DFT results

DFT (PBEsol) gives δ-tungsten mononitride in P-6m2, #187 (-0.5% [1-100] uniaxial strain) a mean strain normal to the load axis of 0.126 %.